Within transition-state theory on HSE06-D3(BJ)//r²SCAN+rVV10, the reaction O-H* + MoF6 → O-MoF5* + HF at a full inhibitor layer of acetic acid (bound by AcOH + OH* → C2H3O2* + H2O; 3.4 per nm²) on OH-terminated amorphous SiO2 (4.1 OH nm⁻²) (1.45 nm² cell, gas at 10 Pa) (remark: not checked against measurements; one patch of a glass that a learned potential made; the slab has a lower form; with estimated vibrations) is found to have a log10 of the first-order rate constant for reaction of the adsorbed species, in s⁻¹, at 400 °C of -3.4.
The reaction O-H* + MoO2Cl2 → O-MoO2Cl* + HCl at a full inhibitor layer of butyltrihydroxysilane (bound by Si(nBu)(OH)3 + OH* → SiC4H11O3* + H2O; 3.6 per nm²) on OH-terminated amorphous Al2O3 (7.2 OH nm⁻²) (1.11 nm² cell, gas at 10 Pa) was studied in transition-state theory on HSE06-D3(BJ)//r²SCAN+rVV10 (remark: not checked against measurements; from a constrained structure, not a true saddle; one patch of a glass that a learned potential made; the slab has a lower form; with estimated vibrations), where its log10 of the first-order rate constant for reaction of the adsorbed species, in s⁻¹, at 400 °C equals 5.0.
The reaction O-[C3H9Si]* + Hf(NEtMe)4 → O-Hf(NEtMe)3* + [C3H9Si]NEtMe (Hf(NEtMe)4 = tetrakis(ethylmethylamido)hafnium) at a full inhibitor layer of (dimethylamino)trimethylsilane (bound by SiMe3(NMe2) + H* → SiC3H9* + C2H7N; 2.5 per nm²), less one molecule per cell, on OH-terminated amorphous HfO2 (6.7 OH nm⁻²) (1.19 nm² cell, gas at 10 Pa) was studied in transition-state theory on rev-vdW-DF2//r²SCAN+rVV10 (remark: not checked against measurements; crowded by its periodic images; one patch of a glass that a learned potential made; other bonds change too; with estimated vibrations), where its log10 of the first-order rate constant for reaction of the adsorbed species, in s⁻¹, at 250 °C equals -5.3.
The reaction [C2H3O2]* + MoO2Br2 → Br* + [C2H3O2]MoO2Br at a full inhibitor layer of acetic acid (bound by AcOH + NH2* → C2H3O2* + NH3; 4.3 per nm²) on a-Si3N4 with an areal density of 4.3 per nm² for NH2 and 4.3 per nm² for NH (1.16 nm² cell, gas at 10 Pa) was studied in transition-state theory on HSE06-D3(BJ)//r²SCAN+rVV10 (remark: not checked against measurements; from a constrained structure, not a true saddle; its edge-sharing tetrahedra may be unusually reactive; one patch of a glass that a learned potential made; the slab has a lower form; with estimated vibrations), where its log10 of the first-order rate constant for reaction of the adsorbed species, in s⁻¹, at 400 °C equals -5.6.